Calculated properties

## AlSb, freestanding sheet, uniaxial strain of +1.5% in the sheet plane, transverse to the shortest primitive vector
PBEsol results
mean distance to the nearest neighbour: 2.791 Å
height between the outermost atoms: 5.925 Å
shortest distance from Al to its first shell of neighbours: 2.772 Å
longest distance from Al to its first shell of neighbours: 2.812 Å
transverse strain in the plane: -1.216 %

## BaCdFeH6 in F-43m, on the lattice of BaSrFeH6
PBEsol results
mean distance to the nearest neighbour: 1.843 Å
mean distance from the Cd site to its 12 nearest neighbours: 2.702 Å

## rhombohedral YSc2In2N5 in R3m, ε = +1.5% along [1-100], all other strain components zero
PBE results
mean distance to the nearest neighbour: 2.326 Å
shortest distance from Y to its first shell of neighbours: 2.380 Å
longest distance from Y to its first shell of neighbours: 2.405 Å

## HfSSe in P3m1, +2% uniaxial strain along [11-20], other dimensions held
PBE+D3(BJ) results
mean distance to the nearest neighbour: 2.583 Å
shortest distance from Hf to its first shell of neighbours: 2.540 Å
longest distance from Hf to its first shell of neighbours: 2.685 Å